Al1 Be2 Cu1 O4(10-10) [P-3m1, No. 164] was studied in DFT-r2SCAN, where its valence band maximum below the vacuum level equals 4.43 eV.
The (110) surface of Al(SO4)F [P-1] was studied in DFT-r2SCAN, where its valence band maximum below the vacuum level equals 9.29 eV.